Calculations on Ge migration by the vacancy mechanism in NbC (space group Fm-3m) (on C's site, paired with a vacancy of C) with PBEsol on r2SCAN geometries (remark: not checked against measurements; the ideal crystal is unstable in this method) yield a solute-vacancy binding energy (positive if they attract) of -0.02 eV.
Calculations on cobalt aluminide (CoAl) (space group #221) (in shear on (001) along [100], other stresses relaxed) with r²SCAN (remark: run without spin, though a magnetic state lies lower at the highest stress) yield a strain normal to the plane (at 1.4% shear strain) of 0.0 %, a strain normal to the plane (at 3.5% shear strain) of 0.1 %, a strain normal to the plane (at 7% shear strain) of 0.3 %, a strain normal to the plane (at 10.5% shear strain) of 0.7 %, a strain normal to the plane (at 14% shear strain) of 1.3 % and a strain normal to the plane (at 17.5% shear strain) of 2.2 %.
Calculations on CH₃CH₂OH* + Cl* → CH₃CH₂O* + HCl* on Ru(0001) (5.9 Cl/nm² precoverage) (1.02 nm² cell) with harmonic transition-state theory on RPBE//rev-vdW-DF2 yield a log10 of the forward rate constant in s⁻¹ (200 °C, per site at unit coverages) of -9.5, a log10 of the forward rate constant in s⁻¹ (300 °C, per site at unit coverages) of -5.7, a log10 of the forward rate constant in s⁻¹ (400 °C, per site at unit coverages) of -3.1 and a log10 of the backward rate constant in s⁻¹ (300 °C, per site at unit coverages) of 4.8.
With spin-polarized r2SCAN+rVV10 on geometries relaxed without spin, we obtain for a short-circuited TiN(111)/Hf₀.₅Zr₀.₅O₂(001)/TiN(111) capacitor with a polar Pca2_1 film and Ti-terminated electrodes (8 cation planes thick, ordered alloy, rock-salt TiN strained to fit the film, abrupt single-domain model, polarization counted from cubic fluorite, with W in place of all the outermost cations and 1 O added for each outermost cation at its top interface) (remark: not checked against measurements) an energy difference between the polarities (polarized up minus down) of -1.58 J/m².
Calculations on the reaction Ni(iPr-dad)2* → Ni(iPr-dad)* + iPr-dad* on Ni/Si-terminated NiSi(111) precovered with 0.6 iPr-dad per nm² (1.54 nm² cell, iPr-dad: 1,4-diisopropyl-1,4-diazabutadiene) with r2SCAN+rVV10//rev-vdW-DF2 (remark: the same calculation in rev-vdW-DF2 missed its lab check on clean surfaces' barriers; the layer rearranges into a higher form than its reference, and a lower one may exist; DFT didn't follow the whole path) yield an activation barrier from the adsorbed reactant of 0.79 eV.
With GGA-PBEsol, we obtain for wurtzite GaN with Ca on 25% of the cation sites and Nb on 12.5% of the cation sites (stress-free, one quasi-random Ga30Ca12Nb6N48 cell) (remark: not checked against measurements) a static permittivity perpendicular to c (at fixed strain) of 13.22 and a static permittivity along c (at fixed strain) of 15.89.
With r2SCAN-D4/SMD//B3LYP-D4 with no outer waters, we obtain for the aqueous half-reaction [GeCl3(OH)2]⁻ + 2 H⁺ + 2 e⁻ ⇌ [GeCl3]⁻ + 2 H2O (remark: the same calculation in ωB97M-V/SMD missed its lab check; the method's mean absolute error on like measurements is 0.26 V) a standard reduction potential vs SHE of 0.03 V.
With G0W0@ωB97X-D3(BJ)//ωB97X-D3(BJ), we obtain for gaseous ZnMe(OEt) (name: ethoxo(methyl)zinc) (remark: not checked against measurements) a binding energy of occupied level 14 (counted from the highest, with levels of like energy grouped) of 20.1 eV, a binding energy of occupied level 15 (counted from the highest, with levels of like energy grouped) of 22.1 eV, a binding energy of occupied level 16 (counted from the highest, with levels of like energy grouped) of 23.8 eV and a binding energy of occupied level 17 (counted from the highest, with levels of like energy grouped) of 29.6 eV.
With r2SCAN+rVV10, we obtain for a slab model of the tetragonal HfO₂ (101) surface (P42/nmc, free-standing, 5 cation layers) (indexed on a 3.6 × 3.6 × 5.2 Å cell, with 5 H2O taken up on each face per 45 Å² cell) (remark: not checked against measurements; it may have no barrier to the lower form; only metastable) a surface stress along the cell's 7.13 Å edge (positive if tensile) of -2.03 N/m, a surface stress perpendicular to the cell's 7.13 Å edge (positive if tensile) of -1.09 N/m and a magnitude of the shear surface stress along the cell's 7.13 Å edge of 0.25 N/m.
Calculations on Ag diffusion via vacancies in ScAl (space group #221) (on Al's site, paired with a vacancy of Al) with optB86b-vdW on r2SCAN geometries (remark: the same calculation in r2SCAN missed its lab check; the whole cell distorts, so it may depend on the cell's size; an upper bound) yield an activation energy of diffusion at a fixed vacancy concentration of 2.46 eV.
With RPBE, we obtain for N diffusion along the symmetrical [1-10] tilt boundary (Σ = 3, (112) boundary plane) in face-centred cubic Rh (remark: the same calculation in r2SCAN missed its lab check) a migration barrier of the interstitial N (along [1-10]) of 0.39 eV and a migration barrier of the interstitial N (along [11-1]) of 1.24 eV.
With ωB97M-V/SMD//B3LYP-D4, we obtain for the first transition state in the aqueous cleavage of the Si-C bond of Si(OH)3-CH2F (a cluster model of a low-k film, as made or after a plasma) by OH⁻ (3 further explicit waters, etchant at 1 mol/L, associative path; at this point: Si-O forms) a Si-C Wiberg bond order (bond to the leaving group) of 0.72, an intrinsic atomic orbital charge on the central Si of 1.79 e, an intrinsic atomic orbital charge on the leaving C of -0.39 e and a Si-O Wiberg bond order (forming bond) of 0.20.